LAK on r2SCAN geometries run on amorphous InZnO_x (In/Zn = 1/1), H on metal at interstitial H (charge -1) (remark: such values missed their lab check, which had only other elements; a learned potential made the glass; some sites may ionize in a larger cell; some sites aren't minima in HSE06; some sites include a lasting rearrangement of the glass; most sites probably have a lower form) finished: site-averaged ²H NMR quadrupolar coupling magnitude C_Q (29 sites) = 0.057 MHz, minimum magnitude of the ²H quadrupolar coupling constant C_Q over 29 sites = 0.031 MHz, ²H C_Q magnitude (max. of 29 sites) = 0.096 MHz, spread (1 s.d.) in the absolute value of the nuclear quadrupole coupling constant C_Q of ²H among 29 sites = 0.016 MHz, average absolute quadrupolar coupling constant C_Q of H-2, 4 sites bonded to 1 In = 0.051 MHz, average absolute quadrupolar coupling constant C_Q of H-2, 5 sites bonded to 2 In = 0.054 MHz